Computed values

formula & space group & case & functional & remark & result \\
\hline
rhombohedral SrTa$_3$O$_6$ & R3m, no. 160 & neutral Ta vacancy, 50-atom cell & HSE06 & - & density of states within about 0.4 eV of the Fermi energy 0.247 states/eV per atom \\
tetragonal MgZrN$_2$(110) surface & I4$_1$/amd, no. 141 & 11.0 Å film & mTASK & - & CBM depth below vacuum 1.38 eV \\
tetragonal Co$_3$Cu & P4/mmm, no. 123 & - & MEAM (force field) & - & V/N 11.3 Å³ per atom \\
BaSrSeTe & R3m & (11-20) surface, 7.0 Å film & r2SCAN & - & E$_{vac}$ − E$_{VBM}$ 3.88 eV \\
CuB2SnO6 & P-1 & F substituting for O (site 1 of 3), 1 in 18 & r2SCAN+rVV10 & - & computed largest E$_g$ near the Fermi energy 1.171 eV; computed HOMO-LUMO gap 0.000 eV \\
trigonal AgCu$_3$Al$_6$ & P3m1, no. 156 & Pb substitutional on Al (site 2 of 6), 1 in 18 & optB88-vdW & doubtful: it includes the strain energy of another functional's geometry & substitution energy E$_{sub}$ 1.12 eV \\
monoclinic Mo$_2$N$_3$ & Cm, no. 8 & - & MACE-MPA-0 (machine-learned potential) & - & formation energy from the elements -0.26 eV/atom \\
CoSn$_2$ & - & (100)-oriented film, about 13 Å thick, with Zr for the outermost Sn & PBEsol & - & electron work function 3.08 eV \\